DFT results

Compound; Symmetry; System; Method; Work function Φ [eV]
Sr5CaZn6; Cmmm; (100) surface, 8.0 Å film; HSE06; 2.73